First-principles data

intermetallic HfPdAuAl (#131) (non-spin-polarized) was studied in DFT (r2SCAN), where its ΔEf equals -0.68 eV atom⁻¹.
Li4FeNbSi2O11 (#6) was studied in DFT (r2SCAN), where its ΔEf equals -2.40 eV atom⁻¹.
Within DD-r2SCANH with spin-orbit coupling, niobium vanadium oxide (NbVO5) (#8) is found to have a lowest direct band-to-band transition energy minus band gap in DD-r2SCANH of 0.28 eV.
Within r2SCAN+U, copper cadmium oxide (CuCd2O3) (#71) is found to have a max. atomic moment of 0.57 Bohr magnetons, a saturation magnetisation μ_0M_s of 0.00 T and an energy of the lowest non-ferromagnetic order relative to the ferromagnetic state of -150 meV per magnetic atom.
Within DFT (r2SCAN), Fe4CN3 (P-43m) is found to have a density ρ of 5.41 g cm⁻³, a crystal binding energy relative to isolated atoms of 4.95 eV atom⁻¹ and a density of states at the Fermi level of 0.309 per eV per atom.
gallium aluminum boride (Ga2AlB3) (#2) was studied in DFT (r2SCAN), where its ΔEf equals 0.06 eV atom⁻¹.
copper mercury oxide (CuHgO2) (#88) was studied in DFT (r2SCAN), where its G equals 32 GPa and its E equals 85 GPa.
B5O3N3 (#40) was studied in DFT (r2SCAN), where its G equals 46 GPa and its E equals 116 GPa.
Within r2SCAN+rVV10, HfK5O3N (#61) is found to have a density ρ of 3.49 g cm⁻³, an E_compound − E_competing phases of 106 meV atom⁻¹ and a crystal binding energy relative to isolated atoms of 4.07 eV atom⁻¹.
Within DFT (r2SCAN), scandium carbodiimide (#167) is found to have a total magnetic moment per atom of 0.00 μB/atom.
Within r2SCAN+U, KV(HPO3)2 (Cmc21) (remark: the magnetic order is undecided) is found to have a total magnetic moment per atom of 0.17 μB/atom.
CaZr5C3 (P21/m) was studied in DFT (r2SCAN), where its density ρ equals 5.19 g cm⁻³, its E_compound − E_competing phases equals 58 meV atom⁻¹, its crystal binding energy relative to isolated atoms equals 6.61 eV atom⁻¹ and its density of states at the Fermi level equals 0.46 per eV per atom.
Within DFT (r2SCAN), chromium niobium oxide (CrNb5O6) (#123) is found to have a density ρ of 6.97 g cm⁻³, a crystal binding energy relative to isolated atoms of 6.53 eV atom⁻¹ and a density of states at the Fermi level of 0.339 per eV per atom.
Within DFT (r2SCAN), calcium niobium oxide (Ca3NbO5) (#2) is found to have a volume of 13.1 Å³ per atom.
Within DFT (r2SCAN), Tl4O(CO3) (Cm) is found to have a density ρ of 7.51 g cm⁻³, an E_compound − E_competing phases of 48 meV atom⁻¹ and a crystal binding energy relative to isolated atoms of 4.03 eV atom⁻¹.
tantalum molybdenum chromium carbide (TaMoCrC) (#129) was studied in DFT (r2SCAN), where its density ρ equals 10.77 g cm⁻³, its crystal binding energy relative to isolated atoms equals 6.13 eV atom⁻¹ and its density of states at the Fermi level equals 0.359 per eV per atom.
The (210) surface of Ba3WO6 (Fm-3m) was studied in DFT (r2SCAN) (remark: perhaps lowered by a distortion), where its surface energy σ equals 0.44 J m⁻².
Within DFT (r2SCAN), tulameenite (CuPt2Fe) (species: O2, start: crystal) (remark: the crystal is unstable) is found to have a negative of the reaction energy for O2 uptake of 4.72 eV per molecule.
Within DFT (r2SCAN), magnesium niobium oxide (Mg5Nb2O10) (#2) (non-spin-polarized) is found to have a density ρ of 3.99 g cm⁻³ and a crystal binding energy relative to isolated atoms of 5.83 eV atom⁻¹.
intermetallic Ti4Cr2AlSn (#115) was studied in DFT-PBEsol, where its density ρ equals 5.88 g cm⁻³, its E_compound − E_competing phases equals 177 meV atom⁻¹ and its density of states at the Fermi level equals 0.56 per eV per atom.
calcium niobium sulfide (CaNb2S6) (#2) was studied in DFT (r2SCAN), where its density ρ equals 3.25 g cm⁻³, its E_compound − E_competing phases equals 67 meV atom⁻¹, its crystal binding energy relative to isolated atoms equals 4.94 eV atom⁻¹ and its density of states at the Fermi level equals 0.22 per eV per atom.
manganese hafnium selenide (Mn2HfSe4) (#15) was studied in r2SCAN+rVV10, where its total magnetic moment per atom equals 0.00 μB/atom.
Within DFT (r2SCAN), Fe2PdAg (P4/mmm) is found to have a density ρ of 9.51 g cm⁻³, an E_compound − E_competing phases of 112 meV atom⁻¹, a crystal binding energy relative to isolated atoms of 4.03 eV atom⁻¹ and a density of states at the Fermi level of 0.59 per eV per atom.
Within DFT (r2SCAN), YFe8Al4 (I4/mmm) is found to have a ΔEf of -0.18 eV atom⁻¹.
Within DFT (r2SCAN), Ta2PtSn3 (P-4m2) is found to have a ΔEf of 0.12 eV atom⁻¹.
Within r2SCAN+rVV10, sodium copper selenide (NaCu2Se2) (#38) is found to have a total magnetic moment per atom of 0.00 μB/atom.
SrC3 (C2/m) was studied in r2SCAN+rVV10, where its ΔEf equals -0.07 eV atom⁻¹.
ThLaCaB3N6 (#2) was studied in hybrid DFT (HSE06), where its calculated electronic band gap equals 3.45 eV.
rhenium palladium phosphide (RePdP2) (#26) was studied in r2SCAN+rVV10, where its volume equals 14.4 Å³ per atom.
sodium lithium sulfide (NaLiS) (#129) was studied in hybrid DFT (HSE06), where its total magnetic moment per atom equals 0.00 μB/atom.
Within DFT (r2SCAN), calcium iridium oxide (CaIrO4) (#13) is found to have a density ρ of 6.40 g cm⁻³ and a crystal binding energy relative to isolated atoms of 5.06 eV atom⁻¹.
Within DFT (r2SCAN), vanadium manganese cobalt silicide (V2MnCo3Si2) (#224) is found to have a ΔEf of -0.45 eV atom⁻¹.